Computed values

Ir(PF3)4 adsorbed on the Ir(111) surface precovered with 5.0 × 10^14 O atoms/cm², 1.61 nm² surface supercell by rev-vdW-DF2 (remark: this method missed its lab check on clean surfaces; a pose with a barely broken bond is lower; an adsorbed state may be short-lived) → E_f (vs. Ir(s), HF(g), PH3(g), H2(g)) -7.75 eV, weakening of adsorption relative to the clean surface (positive if weaker) 1.10 eV
Hf on Si's site near the interface of Hf0.5Zr0.5O2/SiO2 on Si(001), 0.8 Å into the amorphous SiO2 from interface 2, the first interface of SiO2 with Hf0.5Zr0.5O2, at a site bonded to 4 O, Fermi level at the VBM of Si, against hcp Hf and Si by HSE06 (remark: one site in one model; not converged with the cell's size; a hybrid's energy for a metal is a doubtful reference; not checked against measurements) → formation energy, charge state 0 -2.26 eV
RhCl adsorbed on Al/Rh-terminated RhAl(110) precovered with 4.0 Cl per nm², 1.01 nm² cell by optB88-vdW//rev-vdW-DF2 (remark: the same calculation in rev-vdW-DF2 missed its lab check on clean surfaces) → formation energy (reference species: Rh(s), HCl(g), H2(g)) -0.17 eV, weakening of adsorption relative to the clean surface (positive if weaker) 0.11 eV
O_i near the SiO2/Si0.75Ge0.25(001) interface, Si0.75Ge0.25 strained to Si, 0.8 Å into the Si0.75Ge0.25 from interface 2, bonded to 2 Si at charge 0, bonded to 2 Si at charge -2, Fermi level at the VBM of Si0.75Ge0.25, against O2 molecules by r2SCAN (remark: one site in one model; not checked against measurements) → formation energy, charge state 0 -4.24 eV
interstitial H near the interface of SiO2 on relaxed Si0.25Ge0.75(001), 1.8 Å into the Si0.25Ge0.75 from interface 2, bonded to 1 Ge + 1 Si at charge +1, bonded to 1 Si at charge -1, Fermi level at the VBM of Si0.25Ge0.75, against H2 molecules by HISS (remark: one site in one model; not checked against measurements) → formation energy, charge state +1 0.64 eV, formation energy, charge state 0 1.02 eV, formation energy, charge state -1 1.40 eV
CH2CH2OH adsorbed on the Mo(110) surface precovered with 8.9 × 10^14 Cl atoms/cm², 1.12 nm² surface supercell by r²SCAN+rVV10//rev-vdW-DF2 (remark: the same calculation in rev-vdW-DF2 missed its lab check on clean surfaces; the layer rearranges into a higher form than its reference, and a lower one may exist) → formation energy relative to CH4(g), H2O(g) and H2(g) 2.78 eV, weakening of adsorption relative to the clean surface (positive if weaker) 1.87 eV
V_O near the a-Al2O3/1L-MoS2 interface, site with bonds to 3 Al in the amorphous Al2O3 layer, 2.1 Å from interface 1, EF at the top of the monolayer MoS2 valence band, with respect to O2 molecules by HISS (remark: one site in one model; a nearby site is lower; a lower state of another sort isn't counted; includes a wider rearrangement of the stack; not converged with the cell's size; an unsure charge correction; a lower structure may be missing; not checked against measurements) → formation energy, charge state +2 1.35 eV
interstitial O near the interface of a-SiO2 on a-InGaZnO4 (interface model 2), depth of 5.2 Å in amorphous InGaZnO4 from interface 2, 1 O neighbor(s) in charge state +2, 1 Si and 2 Zn neighbor(s) in charge state -2, EF = E_VBM of a-InGaZnO4, referenced to molecular O2 by HSE06 (remark: one site in one model; its depth differs with its charge; not checked against measurements) → formation energy, charge state +2 -0.55 eV, formation energy, charge state +1 0.10 eV, formation energy, charge state -1 3.01 eV, formation energy, charge state -2 4.44 eV
Al(Me-amd)(C2H5) adsorbed on Al-terminated NiAl(100), Me-amd: N,N'-dimethylacetamidinate by optB88-vdW//rev-vdW-DF2 (remark: the same calculation in rev-vdW-DF2 missed its lab check) → E_f (vs. Al(s), CH4(g), NH3(g), H2(g)) 1.51 eV
interstitial H near the β-Ga2O3(010)/a-SiO2 interface, 3.4 Å into the amorphous SiO2 from interface 1, bonded to 1 O at charge +1, bonded to 1 Si at charge -1, Fermi level at the VBM of β-Ga2O3, against H2 molecules by HISS (remark: one site in one model; not checked against measurements) → formation energy, charge state 0 2.26 eV
Ti(CH3)Cp2 adsorbed on Si-terminated TiSi(210) (axes b < c < a) by optB88-vdW//rev-vdW-DF2 (remark: the same calculation in rev-vdW-DF2 missed its lab check) → formation energy (reference species: Ti(s), CH4(g), H2(g)) 9.26 eV
Al2 Au1 (Fm-3m, cubic), neutral aluminum vacancy by PBEsol on r²SCAN geometries (remark: not checked against measurements) → defect formation energy with the Al chemical potential set to bulk Al 1.92 eV